Calculated properties

1. Ca2ZnSn2 intermetallic (C2/m): r2SCAN real part of the dielectric constant at a wavelength of 633 nm 11, imaginary part of the dielectric constant at a wavelength of 633 nm 27
2. Hf2Ga2Al intermetallic (Fdd2): r2SCAN real part of the dielectric constant at a wavelength of 633 nm 3.9, imaginary part of the dielectric constant at a wavelength of 633 nm 21
3. Ti2AlN (P63/mmc): r2SCAN real part of the dielectric constant at a wavelength of 633 nm 6.0, imaginary part of the dielectric constant at a wavelength of 633 nm 14
4. HfTi5 intermetallic (P-62m): r2SCAN real part of the dielectric constant at a wavelength of 633 nm -0.10, imaginary part of the dielectric constant at a wavelength of 633 nm 31
5. Sc6SnP2S3 (C2/m): r2SCAN real part of the dielectric constant at a wavelength of 633 nm 4.1, imaginary part of the dielectric constant at a wavelength of 633 nm 11
6. ScTiZn2 intermetallic (P4/mmm): r2SCAN real part of the dielectric constant at a wavelength of 633 nm 5.6, imaginary part of the dielectric constant at a wavelength of 633 nm 20
7. CaNiIr2Al4 intermetallic (R-3m): r2SCAN real part of the dielectric constant at a wavelength of 633 nm -5.7, imaginary part of the dielectric constant at a wavelength of 633 nm 18
8. Mg3Pd2AuIn3 intermetallic (P-62m): r2SCAN real part of the dielectric constant at a wavelength of 633 nm -14, imaginary part of the dielectric constant at a wavelength of 633 nm 22
9. Cu2SnSe2S (Cmc21): r2SCAN real part of the dielectric constant at a wavelength of 633 nm 6.6, imaginary part of the dielectric constant at a wavelength of 633 nm 9.4
10. dysprosium palladium germanide (DyPd2Ge) (Pnma): r2SCAN real part of the dielectric constant at a wavelength of 633 nm 3.2, imaginary part of the dielectric constant at a wavelength of 633 nm 24
11. Ca2YZn9 intermetallic (R-3m): r2SCAN real part of the dielectric constant at a wavelength of 633 nm -17, imaginary part of the dielectric constant at a wavelength of 633 nm 17
12. titanium tin nitride (Ti3SnN2) (P63/mmc): r2SCAN real part of the dielectric constant at a wavelength of 633 nm -7.9, imaginary part of the dielectric constant at a wavelength of 633 nm 21